First-principles data

crystal & space group & system & theory & result \\
\hline
W3CrO12 & I4mm & - & EV93 & optical reflectance for 589 nm light 26.86 %; refractive index at 589 nm 2.736; refractive index at 193 nm 1.020; k at 193 nm 1.480 \\
In$_3$PAsSb & Pm, #6 & -2.4% uniaxial strain along [100] & SCAN & optical reflectance for 589 nm light 39.50 %; refractive index at 589 nm 3.968; refractive index at 193 nm 1.028; k at 193 nm 2.322 \\
zeta′-Au$_5$Sn & - & +4.5% shear strain between [0001] and [1-100] & revTPSS & optical reflectance for 589 nm light 70.56 %; refractive index at 589 nm 1.739; k at 589 nm 4.016; refractive index at 193 nm 1.563; k at 193 nm 1.685 \\
InTe & Fm-3m & +1% uniaxial strain along [110] & DFT-r2SCAN & optical reflectance for 589 nm light 44.19 %; refractive index at 589 nm 4.352; k at 589 nm 1.596; refractive index at 193 nm 1.244; k at 193 nm 1.419 \\
NbMo2CrN4 & P3m1 & - & DFT-PBEsol & optical reflectance for 589 nm light 57.07 %; refractive index at 589 nm 2.714; k at 589 nm 3.390; refractive index at 193 nm 2.240; k at 193 nm 1.771 \\
Ga$_4$BN$_4$As & R3m, #160 & at 1 GPa & DFT-PBEsol & optical reflectance for 589 nm light 23.35 %; refractive index at 589 nm 1.885; k at 589 nm 1.231; refractive index at 193 nm 1.896; k at 193 nm 1.185 \\
BaBiO3 & Pm-3m & at 2 GPa & OFR2 & optical reflectance for 589 nm light 4.681 %; refractive index at 589 nm 1.537; k at 589 nm 0.118; refractive index at 193 nm 2.325; k at 193 nm 1.183 \\
ZrPt$_6$Cu & P4/mmm, #123 & at 16 GPa & DFT-PBEsol & optical reflectance for 589 nm light 57.94 %; refractive index at 589 nm 4.439; k at 589 nm 3.555; k at 193 nm 1.931 \\